r²SCAN gives the Y₃Al₃Cr₂O₁₂(110) surface in Ia3̄d (remark: may be polar) a surface energy γ of 2.0 J m-2.

r²SCAN gives the VCrAlC(101̄0) surface in P3̄m1 a surface energy γ of 2.1 J m-2.

r²SCAN gives the Fe₅Ga(131) surface in Cmmm a surface energy γ of 2.1 J m-2.

r2SCAN+rVV10 predicts that the LiPbInO₄(103) surface in P4₃22 (remark: may be polar) has a surface energy γ of 1.2 J m-2.

r²SCAN predicts that the Fe₅Ga₃Ge₂(021) surface in Cmcm has a surface energy γ of 1.4 J m-2.

r²SCAN predicts that the Mn₃Co₂RhAs₃(120) surface in Amm2 has a surface energy γ of 1.2 J m-2.

r²SCAN gives the Nd₂Co₃Al₉(001) surface in Cmcm (non-spin-polarized) a surface energy γ of 1.6 J m-2.

r²SCAN gives the BaSi₇P₁₀(011) surface in P1 (remark: may be polar) a surface energy γ of 0.9 J m-2.